Simulation summary

compound	symmetry	system	functional	remark	calculated band gap E$_{g}$ [eV]	experimental value
Hf4CB	I41md	-	r2SCAN meta-GGA	-	0.00	-
B1 FNa	-	-0.8% biaxial strain in the (001) plane	TASK	doubtful: differences from other cells or methods may come from unequal k-meshes, smearings or other settings	10.28	unstrained FNa (Fm-3m): band gap 11.0 eV
MgPb$_{2}$Se$_{5}$Sn$_{2}$	R-3m, #166	on the lattice of Pb2MgSn2S5	HSE06 hybrid DFT	-	0.00	-
C$_{3}$Ga$_{4}$	R-3m, #166	on the lattice of Al4C3	HSE06 hybrid DFT	-	1.61	-
AsLa$_{2}$N	P4/mmm, #123	+2.4% uniaxial strain along [110], other dimensions held	HSEsol	doubtful: the gap is so narrow that the bands may be crossed or inverted	0.12	-
MgSb4O8	P-1	on the lattice of MgBi4O8	GGA-PBEsol	-	1.54	-
AsIn$_{5}$P$_{2}$Sb$_{2}$	I-4m2, #119	-	HSEsol	-	0.26	-
C	I4/mmm, #139	-	HSE06+D3(BJ)	-	0.00	C (diamond, Fd-3m): band gap 5.6 eV (300 K)
Cd$_{2}$Cl$_{6}$Sr	C2/m, #12	-	HSE06 hybrid DFT	-	4.67	-
AgLuO$_{2}$	P6$_{3}$/mmc, #194	+1.12% shear strain between [0001] and [1-100]	r²SCAN+rVV10	-	2.51	-
In$_{2}$OS$_{5}$Si$_{2}$	Cm, #8	-	GGA-PBEsol	-	1.07	-
2H-WTe2	P63/mmc	-	TASK	-	1.14	WTe2 (1T', 6-layer polytype): band gap 0.06 eV (quantum spin Hall monolayer on bilayer graphene/6H-SiC, ARPES)